{"formula": "LiKS", "sg": "P4/nmm, No. 129", "xc": "DFT-HSE06", "calculated least direct gap [eV]": 4.20}
{"formula": "TiTl₂F₆", "sg": "P-3m1, No. 164", "xc": "DFT-HSE06", "calculated least direct gap [eV]": 5.23}